Calculated properties

Calculations on a (10-10)-oriented slab of ZnO (ca. 11 Å thick, outermost zinc exchanged for cadmium) with PBE0@PBE yield a CBM depth below vacuum of 4.25 eV.

Calculations on the neutral Vac(C) defect in Na2PdC2 (P-3m1) (relative to the pure elements, supercell of 30 atoms) with MACE-MPA-0 (machine-learned potential) yield a formation energy of 2.64 eV.